Computed values

According to HSE06 on r2SCAN+rVV10 geometries, non-polar orthorhombic (Pbcn) HfO2 with S on 1.56% of the anion sites (stress-free, Hf32O63S cell) (remark: not checked against measurements) has a calculated band gap (counting any defect levels) of 5.39 eV.
According to DFT (r2SCAN), GaP (F-43m) with Zn on 3.12% of the Ga sites (7.7×10²⁰ cm⁻³) (periodic array of neutral dopants, at the undoped r2SCAN lattice, no spin-orbit coupling) (remark: not checked against measurements) has a number of delocalised holes introduced per dopant of 1.